Computed values

| crystal | space group | case | method | remark | result |
|---|---|---|---|---|---|
| outdiffusion of oxygen at the Mo3Si(110) surface with Si termination | - | subsurface (up to 2.15 Å deep) → surface, most stable site of each, for the weakest-bound O at 10.3 atoms/nm² (7/cell), others still adsorbed | BEEF-vdW on rescaled rev-vdW-DF2 geometries | not checked against measurements; metastable, as a structure with another adatom moved lies over 1 eV lower; not the effective barrier, as the route passes a lower minimum that would trap the atom | energy of the saddle point relative to the starting site, without zero-point energy 0.00 eV |
| amorphous multicomponent oxide with In, Ga and Zn cations in a mole ratio of 2:3:1 | - | In atom (with a share of the trapped electrons; neighbours O at 2.13, 2.14, 2.17 and 2.19 Å; nearest metal In at 2.72 Å; 1.77 Å from the defect) at an O vacancy (charge 0; the missing O was bonded to 3 In; nearest metals In at 1.8 Å, In at 2.0 Å, In at 2.5 Å, Zn at 3.4 Å and Ga at 3.5 Å) | r2SCAN | a learned potential made the glass | increase in s-electron count within the atomic sphere relative to the same atom without the defect 0.09 |
| MgO | Fm-3m | Mn on Mg's site, charge +1, spin 2, about D4h symmetry, nucleus: O with 5 Mg at 2.08 to 2.10 Å and 1 Mn at 2.16 Å, 2.16 Å from the atom with the most spin, mean of 2 alike | HSE06 | - | p-projected spin magnetization within the atom's PAW sphere 0.060 electrons |
| a 3-atom Sb cluster on bare GaAs(110) | - | unreacted with the surface | PBEsol | the same calculation in r2SCAN+rVV10 missed its lab check | energy of the non-flat (heaped or upright) geometry referenced to the flat-lying geometry 0.69 eV |
| reaction WH2Cp2* + O* → WH2(cyclo[CCHCHCHCH])(Cp)* + OH* on W(110) | - | - | harmonic transition-state theory on RPBE//rev-vdW-DF2 | an adsorbate's ring lies on the surface, and has nearly left its metal | common logarithm of the rate constant of the forward reaction in s⁻¹ per site, at 200 °C and unit coverages -3.0; common logarithm of the rate constant of the forward reaction in s⁻¹ per site, at 300 °C and unit coverages -0.2; common logarithm of the rate constant of the forward reaction in s⁻¹ per site, at 400 °C and unit coverages 1.8; log10 of the site-normalized backward rate constant in s⁻¹ at unit coverages, 300 °C 3.7 |
| a-Ga-Zn-O (cation ratio Ga:Zn = 1:5) | - | O atom (bonded to 4 Zn at 1.92 to 2.02 Å), pristine structure from quench run 7 | r2SCAN | such values missed their lab check; a learned potential made the glass | C_Q(¹⁷O) -1.27 MHz; asymmetry parameter η of the electric field gradient tensor 0.48 |
| gaseous Ir(hfac)(C2H4) | - | name: (ethylene)(hexafluoroacetylacetonato)iridium | G0W0@ωB97X-D3(BJ)//ωB97X-D3(BJ) | not checked against measurements | E_B of occupied level 1 (numbered from the HOMO, degenerate levels grouped) 7.8 eV; E_B of occupied level 2 (numbered from the HOMO, degenerate levels grouped) 8.2 eV; E_B of occupied level 3 (numbered from the HOMO, degenerate levels grouped) 8.7 eV; E_B of occupied level 4 (numbered from the HOMO, degenerate levels grouped) 9.2 eV; E_B of occupied level 5 (numbered from the HOMO, degenerate levels grouped) 10.4 eV; E_B of occupied level 6 (numbered from the HOMO, degenerate levels grouped) 11.0 eV |
| grain-boundary diffusion of Ti in the fcc Rh Σ5 (001) twist boundary | - | - | r2SCAN | this method missed its lab check; may depend on the cell's width | activation energy difference relative to bulk diffusion, along the easiest direction -1.77 eV; activation energy of the triple product sδD_gb minus that of bulk diffusion (easiest direction) -1.93 eV |
| cubic Y2O3 | Ia-3 | Si on Y's site, charge +2, spin 1/2, on the Y site with 6 O at a mean 2.28 Å, about C1 symmetry, nucleus: O with 4 Y at 2.21 to 2.37 Å, 2.67 Å from the atom with the most spin | HSE06 | - | ¹⁷O HFC principal value A_ii (lowest in magnitude) -2.35 MHz; intermediate-magnitude principal value of the ¹⁷O hyperfine tensor -2.54 MHz; largest-magnitude principal value of the ¹⁷O hyperfine tensor -46.2 MHz; core-polarization contribution to the ¹⁷O isotropic hyperfine coupling constant 12.4 MHz |
| ZnTe (F-43m) with Cu on 6.25% of the Zn sites (1.1×10²¹ cm⁻³) | - | periodic array of neutral dopants, at the undoped r2SCAN+rVV10 lattice, no spin-orbit coupling | TASK on r²SCAN geometries | not checked against measurements | free holes per dopant 1 |
| SiH2CH3 adsorbed on Si-terminated PtSi(011) (axes b < a < c) precovered with 3.8 CH2CHCH2 per nm² | - | surface cell area 1.58 nm² | r²SCAN+rVV10//rev-vdW-DF2 | the same calculation in rev-vdW-DF2 missed its lab check on clean surfaces | E_form (ref. CH4(g), SiH4(g), H2(g)) -0.29 eV; adsorption energy relative to that on the clean surface (positive = destabilized) 0.63 eV |
| gaseous Ru(NH2)(hfac)(CO)2 | - | name: amidodicarbonyl(hexafluoroacetylacetonato)ruthenium | ωB97M-V without VV10//ωB97X-D3(BJ) | - | dipole moment 1.65 D |
| Ti5Si3 (pentatitanium trisilicide) | P63/mcm | dissolved Be, chemical-potential range limited by precipitation of the pure elements or by vacancies forming spontaneously, without other compounds as competing phases | r2SCAN | this method missed its lab check; this route is in doubt | equilibrium activation energy Q for diffusion via Ti vacancies in the Ti-rich limit, measured from its lowest-energy site 7.36 eV; equilibrium E_a for Ti-vacancy-assisted diffusion from the ground-state site, Si-rich 3.99 eV |
| zinc- and zirconium-codoped wurtzite AlN, with 16.7% and 16.7% of cation sites occupied, respectively | - | film orientation (0001), -1% biaxial strain, single quasi-random Al32Zn8Zr8N48 supercell, lowest unconstrained path located for switching 48 formula units | LDA | not checked against measurements | transition-state energy for polarization switching, relative to the initial polar state 76.2 meV per formula unit |
| wurtzite aluminum nitride | - | Pd-on-Al substitution, M_tot = 3 μ_B at q = 0, M_tot = 2 μ_B at q = -1 | r2SCAN | - | generalised configuration coordinate offset ΔQ between the 0 and -1 charge states 1.08 amu^½ Å; maximum ionic displacement between the 0 and -1 charge states 0.12 angstrom |
| B_Si substitutional defect near the nitrided SiO2/4H-SiC(11-20) interface | - | site 1.9 Å into 4H-SiC from slab interface 1 | HSE06 | one site in one model; shallow levels aren't counted | most stable defect charge state at the valence-band edge of 4H-SiC 1 e; stable charge state for E_F at the 4H-SiC conduction band minimum -1 e |